[DFT-r2SCAN] La2SiBC (P21/m): plasma energy = 2.75 eV, rms Fermi velocity ⟨v_F²⟩^(1/2) = 3.21 ×10⁵ m/s, product of electrical resistivity ρ and carrier mean free path λ = 22.7 ×10⁻¹⁶ Ω m², ħω_p,min = 2.01 eV, maximum plasma frequency = 3.73 eV, product of bulk resistivity and mean free path (ρ0λ) along the optimal axis = 12.6 ×10⁻¹⁶ Ω m²
[DFT-r2SCAN] BaAu2In (R-3m, No. 166): real part of the relative permittivity at 633 nm = -6.0, Im(ε) at 633 nm = 7.9